At the HSE06 hybrid DFT level, Na6Ni3Si34 (R-3m) (no spin) shows a mass per unit volume of 2.65 g/cm3.
According to r²SCAN+rVV10, CaNiCo$_{2}$O$_{6}$ (P-31m) has a mass per unit volume of 4.69 g/cm3, a signed distance to the hull of all other phases (positive above) of 19 meV/atom and an E$_{coh}$ per atom of 5.14 eV atom⁻¹.
At the HSE06 hybrid DFT level, Ca2Sn3O8 (C2/m) shows a calculated electronic band gap of 4.16 eV.
According to r²SCAN+U, Na2BiNi2V3O12 (I41/acd) (temperature: 300) (remark: without scattering by spins) has a lattice thermal conductivity along the most conductive direction at 300 K (BTE, r2SCAN+U) of 1.54 W/m·K, an orientation-averaged κ$_{ph}$ at 300 K with all elements monoisotopic (Boltzmann transport, r2SCAN with a Hubbard U correction) of 1.50 W/m·K, a κ$_{ph}$,a (300 K, r2SCAN+U BTE) of 1.54 W/m·K, a lattice thermal conductivity along the b axis at 300 K (BTE, r2SCAN+U) of 1.54 W/m·K and a lattice thermal conductivity along the c axis at 300 K (BTE, r2SCAN+U) of 1.42 W/m·K.
According to HSE06 hybrid DFT, ZnSi$_{7}$P$_{2}$ (I-4m2) has a HSE06 Fermi surface complexity factor for electrons of 1.9, a smallest principal electron effective mass (HSE06) of 0.22 mₑ, an effective mass m* of electrons along the axis of largest mass from the HSE06 hybrid functional of 5.90 mₑ, a HSE06 minimum direct CB1–CB2 splitting near the CBM of 0.11 eV, an assured electron complexity factor (HSE06) of 1.9 and an assured DOS mass m$_{d}$* for electrons from HSE06 of 0.51 mₑ.
At the r²SCAN+rVV10 level, TaOBr$_{3}$ (C2/m) shows a mass per unit volume of 5.62 g/cm3, a signed distance to the hull of all other phases (positive above) of -8 meV/atom and an E$_{coh}$ per atom of 4.78 eV atom⁻¹.
According to r2SCAN meta-GGA, TlBaTiNbO$_{6}$ (R3m) has a formation energy of -2.83 eV atom⁻¹.
At the Boltzmann equation in the hybrid HSE06 level, La$_{2}$(SeO$_{3}$)$_{2}$(SeO$_{4}$) (C2/c) (temperature: 300) shows a HSE06-BTE ⟨κ$_{l}$⟩ at 300 K of 0.78 W/m·K, a lowest directional lattice thermal conductivity at 300 K from the Boltzmann transport equation with HSE06 of 0.64 W/m·K, a max/min LTC anisotropy at 300 K (DFT-HSE06 + BTE) of 1.40, an average frequency-normalised phonon broadening at 300 K at the HSE06 level of 6.4 % and a relative coherence contribution to the lattice thermal conductivity at 300 K (HSE06) of 48 %.
According to r2SCAN meta-GGA, La$_{2}$W$_{2}$O$_{9}$ (P-1) has a calculated electronic band gap of 3.47 eV.
According to DD-r²SCANH with spin-orbit coupling, BeCdSi2P4 (I-4) has a lowest direct band-to-band transition energy minus band gap in DD-r2SCANH of 0.04 eV.
At the r²SCAN+U level, Cu$_{2}$FeAlO$_{4}$ (Pmn2$_{1}$) (remark: the magnetic order is undecided) shows a highest magnetic moment on any atom of 3.76 Bohr magnetons, a μ_0M_s of 0.63 T and an energy by which FM order is favored over the best competing order of 1 meV per magnetic atom.
According to r²SCANh, Lu$_{2}$Ge$_{3}$O$_{9}$ (P2$_{1}$3) has a mean atomic volume of 15.2 Å3/atom.